DFT results

With r2SCAN meta-GGA, we obtain for an O atom (neighbours Ga at 1.98 Å (which has 4 O), Ga at 2.16 Å (6 O), In at 2.19 Å (6 O), In at 2.24 Å (5 O); 2.29 Å from the defect) at an O vacancy holding one H (charge +1; as H on metal; the missing O was bonded to 1 In and 2 Ga; nearest metals Ga at 1.8 Å, Ga at 2.0 Å, In at 2.6 Å, In at 3.3 Å and In at 3.3 Å) in amorphous In-Ga oxide (In:Ga = 2:1) (remark: such values missed their lab check; a learned potential made the glass) a C_Q (e²qQ/h) of ¹⁷O of 1.48 MHz and an electric-field-gradient (EFG) asymmetry η of 0.65.
Calculations on an O atom (bonded to 1 Ga and 2 Zn; 3.73 Å from the defect) at an O vacancy (charge +2; the missing O was bonded to 1 Ga and 2 Zn; nearest metals Zn at 2.0 Å, Ga at 2.0 Å, Zn at 2.2 Å, Ga at 3.2 Å and Zn at 3.2 Å) in amorphous Ga-Zn-O with Ga:Zn = 1:2 with r2SCAN meta-GGA (remark: such values missed their lab check; a learned potential made the glass; includes a lasting rearrangement of the glass) yield a C_Q (e²qQ/h) of ¹⁷O of 5.39 MHz and an electric-field-gradient (EFG) asymmetry η of 0.07.